DFT results

Calculations on cubic SrTiO3 (Pm-3m) with Y on 3.7% of the Sr sites (6.2×10²⁰ cm⁻³) (periodic array of neutral dopants, at the undoped r2SCAN lattice, no spin-orbit coupling) with DFT (r2SCAN) (remark: the same calculation in HSE06 missed its lab check; forms that distort the whole host were lower) yield a rigid-band conductivity effective mass of the pure host at the same free-electron density of 0.714 m0 and an unscreened ħω_p (undoped host, rigid bands, same electron concentration) of 1.10 eV.

With HSE06 on r²SCAN geometries, we obtain for BAs (F-43m) with Ge on 1.56% of the B sites (5.7×10²⁰ cm⁻³) (periodic array of neutral dopants, at the undoped r2SCAN lattice, no spin-orbit coupling) (remark: this method missed its lab check) a rigid-band conductivity effective mass of the pure host at the same free-electron density of 0.325 m0 and an unscreened ħω_p (undoped host, rigid bands, same electron concentration) of 1.56 eV.

With TASK on r²SCAN geometries, we obtain for heavily cadmium-doped GaAlAs2 (P-4m2) with 12.5% gallium-site substitution (1.4×10²¹ cm⁻³) (ordered alloy, periodically repeated neutral dopants, lattice constants fixed at the undoped r2SCAN values, no SOC) (remark: the same calculation in HSE06 missed its lab check) an optical effective mass of the undoped host at the same hole concentration in the rigid-band approximation of 0.503 m0 and an unscreened plasma energy of the undoped host in the rigid-band approximation at the same hole concentration of 1.94 eV.